## Al3Ti3C5 (P63/mmc, no. 194)
DFT (PBEsol) results
cell volume per atom: 10.5 Å3/atom

## MgY4ScOs2 (R-3m), at 3 GPa
DFT (PBE) results
cell volume per atom: 21.7 Å3/atom

## Al4NbTi (Amm2, no. 38)
PET-OMAD-S (machine-learned potential) results
cell volume per atom: 16.0 Å3/atom

## VTaSe5 (Pm, no. 6)
DFT (PBE) results
remark: doubtful: it relaxed to a cell whose proportions differ from the given one's by over 8%
cell volume per atom: 31.1 Å3/atom